When RbNp(PO4)2 in C2/m is calculated with r2SCAN meta-GGA, the volume per atom is 17.0 A^3/atom.
We ran r2SCAN+U on WZnBaF$_7$ in P2$_1$/c, monoclinic and found that its volume per atom is 14.0 A^3/atom.